DFT results

formula  space group  theory  result
AlNbZr2  Cmcm  r2SCAN  interband ε2 at 0.5 eV 112; interband ε2 at 0.75 eV 72; interband ε2 at 1 eV 35; interband ε2 at 1.25 eV 23; interband ε2 at 1.5 eV 22; interband ε2 at 2 eV 22
ScY3Ca3Se8  R-3m  r²SCAN+rVV10  interband ε2 at 3 eV 0.59; interband ε2 at 5 eV 6.9
Pt2Eu2O7 pyrochlore  -  r2SCAN  interband ε2 at 3 eV 2.9; interband ε2 at 5 eV 6.3
Pt2ThLu  Amm2  r2SCAN  interband ε2 at 0.5 eV 78; interband ε2 at 0.75 eV 45; interband ε2 at 1 eV 28; interband ε2 at 1.25 eV 23; interband ε2 at 1.5 eV 17; interband ε2 at 2 eV 10
Al3Y2Ge2  C2/m  r2SCAN  interband ε2 at 0.5 eV 37; interband ε2 at 0.75 eV 42; interband ε2 at 1 eV 36; interband ε2 at 1.25 eV 32; interband ε2 at 1.5 eV 28; interband ε2 at 2 eV 28
Al7Ag2Y2La  R-3m  r2SCAN  interband ε2 at 0.5 eV 43; interband ε2 at 0.75 eV 25; interband ε2 at 1 eV 26; interband ε2 at 1.25 eV 30; interband ε2 at 1.5 eV 29; interband ε2 at 2 eV 26
AuAgLa2  P21/m  r2SCAN  interband ε2 at 3 eV 5.4; interband ε2 at 5 eV 4.8
W2Rh9Ga  P4/mmm  r2SCAN  interband ε2 at 3 eV 26; interband ε2 at 5 eV 7.8